We ran optB88-vdW//r2SCAN+rVV10 on dicarbonyl(cyclopentadienyl)cobalt adsorbed on a full inhibitor layer of bis(dimethylamino)dimethylsilane (bound by SiMe2(NMe2)2 + H* → SiC4H12N* + C2H7N; 0.7 per nm²) on methylated a-SiO2 slab modeling SiOCH, bearing 2.8 Si-CH3 groups and 1.4 OH groups per nm² (1.45 nm² periodic slab model) (remark: not checked against measurements; one patch of a glass that a learned potential made; the slab may have a lower form) and found that its energy change on adsorption of the intact molecule (negative if bound) is -0.74 eV.